* Sr2ZnGa3 [Cm]: GGA-PBEsol mean radius of the first coordination shell around the gallium site 2.912 Å
* monoclinic ordered SrGa1.5Al0.5 [Cm]: GGA-PBEsol mean radius of the first coordination shell around the gallium site 3.024 Å
* monoclinic Ga4N3Sb [Pm]: r²SCAN mean radius of the first coordination shell around the gallium site 2.004 Å
* monoclinic Ca2AuGa3 [Cm]: r²SCAN mean radius of the first coordination shell around the gallium site 2.857 Å